Calculations on ScMoO4F (C2/m) with HISS yield a computed minimum vertical band gap of 6.142 eV.
Calculations on the BiSO3F (010) surface (P21/m) (thickness t = 14.2 Å) with HSEsol+SOC yield a computed minimum vertical band gap of 3.199 eV.
With rSCAN, we obtain for the Al5P3As2 (100) surface (C2) (thickness t = 17.6 Å) a computed minimum vertical band gap of 1.059 eV.
With HSE06, we obtain for PbS (lead(II) sulfide) (P21/m) a computed minimum vertical band gap of 1.086 eV. Experimentally, PbS (rocksalt, Fm-3m) has a smallest direct gap of 0.41 eV (300 K, direct).
Calculations on the (010) facet of Mg2HgSe3 (magnesium mercury selenide) (Cc) (thickness t = 12.7 Å) with MVS yield a computed minimum vertical band gap of 2.808 eV.
Calculations on the (010) facet of Th2Al2C3 (thorium aluminum carbide) (Pnnm) (thickness t = 5.8 Å) with HSE06 yield a computed minimum vertical band gap of 0.797 eV.
Calculations on the B2PSb (11-20) surface (R3m) (thickness t = 3.5 Å) with sX-LDA yield a computed minimum vertical band gap of 1.716 eV.
Calculations on the InBi2S4I (010) surface (C2/m) (thickness t = 3.9 Å) with HISS+SOC yield a computed minimum vertical band gap of 2.776 eV.
With HSE06, we obtain for the La2LiO3H (010) surface (Immm) (thickness t = 9.3 Å) a computed minimum vertical band gap of 2.945 eV.
Calculations on the (11-20) surface of In3AlO6 (P-6m2) (3.4 Å film) with PBEsol yield a computed minimum vertical band gap of 1.712 eV.
With PBEsol+D3(BJ), we obtain for Ca2GeP2 (Cmc21) (remark: doubtful: the gap is so narrow that the bands may be crossed or inverted) a computed minimum vertical band gap of 0.651 eV.
Calculations on the (11-20) facet of KCaBiI6 (potassium calcium bismuth iodide) (P312) (thickness t = 15.8 Å) with PBEsol yield a computed minimum vertical band gap of 2.157 eV.
With r2SCAN+D3(BJ), we obtain for a sheet of BSe (boron monoselenide) (R3m) (1L nanosheet) a computed minimum vertical band gap of 3.614 eV.
With HSE06+D3(BJ), we obtain for a sheet of PoSbBr (P3m1) (2-layer stack) a computed minimum vertical band gap of 0.727 eV.
With HSE12, we obtain for BiIn3Se6 (bismuth indium selenide) (P21/m) a computed minimum vertical band gap of 2.080 eV.
Calculations on the (110) facet of NaLi2Sb (sodium lithium antimonide) (Fm-3m) (thickness t = 16.7 Å) with HSE06 yield a computed minimum vertical band gap of 1.349 eV.